ordered SnTe<sub>0.5</sub>SSe<sub>0.5</sub> in Cm | r2SCAN meta-GGA (remark: doubtful: it includes the strain energy of another functional's geometry) | energy of mixing from Sn2S3Se and Sn2Te3Se in the Cm structure 16.42 meV/atom
Cd3ZnSe4 in Cm, (010) surface, 10.5 Å film | PBEsol+D3(BJ) | electron affinity 4.08 eV
ordered In<sub>0.5</sub>Al<sub>0.5</sub>N in R3m | DFT-LDA (remark: doubtful: it includes the strain energy of another functional's geometry) | formation energy -0.80 eV/atom
Ta4WC5 in I4/m, (100) surface, 10.6 Å film | GGA-PBE | work function 3.90 eV
Li3Bi in P63/mmc, Se substituting for Bi, 1 in 6 | SevenNet-l3i5+D3(BJ) (machine-learned potential) | substitution energy -1.36 eV
NaAgCl<sub>2</sub> in P4/mmm | GGA-PBEsol (remark: without LO-TO splitting) | highest zone-center phonon 215 cm-1
NiZnAl4 in I422, (100) surface, 15.1 Å film | r2SCAN meta-GGA | density of states within about 0.2 eV of the Fermi level 0.341 states/eV per atom
NiPt in C2/m, (100) surface, t<sub>film</sub> = 13.1 Å | GGA-PBEsol | magnetic moment 0.57 μB/atom
ordered Si<sub>0.5</sub>Ge<sub>0.5</sub>O<sub>2</sub> in P2<sub>1</sub>, (100) surface, t<sub>film</sub> = 4.4 Å | GGA-PBEsol (remark: doubtful) | mean distance to the nearest neighbour 1.652 Å
YSc<sub>2</sub>In<sub>3</sub>N<sub>6</sub> in C2/m | GGA-PBEsol | formation energy -0.91 eV/atom
scandium orthoaluminate in C2/m, (100) surface, t<sub>film</sub> = 6.2 Å | GGA-PBEsol | ionization potential 6.63 eV
Si<sub>2</sub>CGe in P-4m2, Bi<sub>Ge</sub>, sublattice concentration 1/8 | GGA-PBE (remark: doubtful: it includes the strain energy of another functional's geometry) | substitution energy 2.14 eV
ordered Mg<sub>0.5</sub>Cd<sub>0.5</sub>S in P3m1, P<sub>S</sub> (next to 3 Cd and 1 Mg), sublattice concentration 1/18 | GGA-PBE | net spin moment of the cell 1 μB | largest spin moment on one atom 0.272 μB
ordered W<sub>0.75</sub>Mo<sub>0.25</sub>Si<sub>2</sub> in P2/m, neutral C<sub>i</sub>, 24-atom simulation cell, with respect to the elemental phases | AM05 (remark: doubtful: it includes the strain energy of another functional's geometry) | formation energy 4.53 eV
PtNiGe2 in P21/c | GGA-PBEsol | lattice constant a 7.104 Å | lattice constant b 5.934 Å | lattice constant c 5.554 Å | density 11.32 g/cm³ | mean distance to the nearest neighbour 2.386 Å | β of the conventional cell 90.06 °
Nb<sub>6</sub>AsP<sub>5</sub> in Cm, Ti<sub>Nb</sub> (site 4 of 6), sublattice concentration 1/18 | PET-OMat-S (machine-learned potential) | substitution energy -0.31 eV
ordered Ba<sub>0.5</sub>Sr<sub>0.5</sub>HfO<sub>3</sub> in Cmcm | MACE-MPA-0+D3(BJ) (machine-learned potential) | shear modulus (Hill average) 91.88 GPa | Young's modulus (Hill average) 231.5 GPa | Poisson's ratio (Hill average) 0.260 | longitudinal speed of sound in a polycrystal 5.977 km/s | transverse speed of sound in a polycrystal 3.404 km/s | elastic Debye temperature 465.2 K
Zn5Se2Te3 in R3m, (11-20) surface, 4.2 Å film | GGA-PBEsol | mean distance to the nearest neighbour 2.466 Å | distance between the film's outermost nuclei 2.777 Å | shortest distance between two atoms 2.365 Å
FeCo<sub>3</sub> in P-6m2, (11-20) surface, t<sub>film</sub> = 7.4 Å | r2SCAN meta-GGA | density of states within about 0.2 eV of the Fermi level 0.707 states/eV per atom | largest spin moment on one atom 3.072 μB
scheelite-type barium tungsten oxide in I4<sub>1</sub>/a | PBE0@PBE | theoretical widest gap near the Fermi level 7.124 eV | theoretical gap between filled and empty levels 7.124 eV
In2GaP2As in Imm2, (010) surface, 8.2 Å film | PET-OMAD-S+D3(BJ) (machine-learned potential) | surface energy 0.94 J/m2
Mg<sub>2</sub>Cd<sub>2</sub>Zn<sub>2</sub>S<sub>5</sub>O in Cm | HSE06@PBE | theoretical band gap 2.22 eV
ε-hafnium(II) hydride in I4/mmm, (100) surface, t<sub>film</sub> = 6.9 Å | r2SCAN meta-GGA | density of states within about 0.2 eV of the Fermi level 0.305 states/eV per atom
HfZr<sub>2</sub>CN<sub>2</sub> in I4mm, (110) surface, t<sub>film</sub> = 9.2 Å | GGA-PBE | surface energy 1.41 J/m2